Calculated properties

We ran r²SCAN on Mg3Rh3Sb (R-3m) and found that its NN Mg–Rh separation is 2.68 Å and its NN Rh–Sb separation is 2.68 Å. When Mg8NiIr2 (C2/m) is calculated with r²SCAN, the plasma frequency is 4.79 eV, the root-mean-square Fermi velocity is 5.78 ×10⁵ m/s, the ρ$_{0λ}$ product is 13.8 ×10⁻¹⁶ Ω m², the minimum plasma frequency is 4.35 eV, the highest plasma frequency ω$_{p}$ in any direction is 5.01 eV and the resistivity–mean free path product along the best axis is 13.0 ×10⁻¹⁶ Ω m².